First-principles data

According to G0W0@ωB97X-D3(BJ)//ωB97X-D3(BJ), gaseous LaH(NMe2)2 (name: bis(dimethylamido)hydridolanthanum) (remark: not checked against measurements) has an E_B of occupied level 7 (numbered from the HOMO, degenerate levels grouped) of 14.7 eV, an E_B of occupied level 8 (numbered from the HOMO, degenerate levels grouped) of 15.1 eV, an E_B of occupied level 9 (numbered from the HOMO, degenerate levels grouped) of 15.4 eV, an E_B of occupied level 10 (numbered from the HOMO, degenerate levels grouped) of 19.4 eV, an E_B of occupied level 11 (numbered from the HOMO, degenerate levels grouped) of 22.5 eV and an E_B of occupied level 12 (numbered from the HOMO, degenerate levels grouped) of 24.5 eV.